Computed values

With r2SCAN meta-GGA, we obtain for the H-vacancy pair (H<sub>i</sub>–V<sub>Cd</sub>) in zinc-blende CdTe in F-43m (charge +1) a Bader charge of Te (mean over 3 atoms 5.1 Å from the defect's centre) of -0.58 e, a Bader charge of Cd (mean over 2 atoms 5.1 Å from the defect's centre) of 0.58 e and a Bader charge of Cd (mean over 3 atoms 5.2 Å from the defect's centre) of 0.58 e.